Computed values

Compound, Symmetry, Case, Theory, Result
fluorite cadmium fluoride, -, "-3% uniaxial strain along [001], other dimensions held", GGA-PBE, ΔE vs. the undeformed cell 7.993 meV atom⁻¹; uniaxial stress σ (positive in tension) -5.325 GPa
ZnMgO₂, P3m1, +4.5% uniaxial strain along [0001], r²SCAN, ΔE vs. the undeformed cell 9.943 meV atom⁻¹; uniaxial stress σ (positive in tension) 6.640 GPa
Al₂GaN₃, I4/mmm, "+3% uniaxial strain along [100], other dimensions held", PET-OMat-S (machine-learned potential), ΔE vs. the undeformed cell 11.90 meV atom⁻¹; uniaxial stress σ (positive in tension) 13.95 GPa
Ge₂Si, I4₁/amd, "+3% biaxial strain in the (001) plane, other dimensions held", GGA-PBE, ΔE vs. the undeformed cell 19.22 meV atom⁻¹; average in-plane stress (tensile positive) 4.214 GPa
rock-salt titanium nitride, -, +1% biaxial strain in the (110) plane, SevenNet-0 (machine-learned potential), ΔE vs. the undeformed cell 2.997 meV atom⁻¹; average in-plane stress (tensile positive) 4.966 GPa
wurtzite zinc sulfide, P6₃mc, +0.8% biaxial strain in the (0001) plane, PET-OMat-S (machine-learned potential), ΔE vs. the undeformed cell 1.220 meV atom⁻¹; average in-plane stress (tensile positive) 1.192 GPa
famatinite Cu3SbS4, I-42m, +2.25% shear strain between [110] and [001], PET-MAD-S 1.6 (machine-learned potential), ΔE vs. the undeformed cell 1.360 meV atom⁻¹; shear stress τ 0.968 GPa
rutile germanium dioxide, P4₂/mnm, "+4.5% biaxial strain in the (100) plane, other dimensions held", GGA-PBEsol, ΔE vs. the undeformed cell 61.88 meV atom⁻¹; average in-plane stress (tensile positive) 21.25 GPa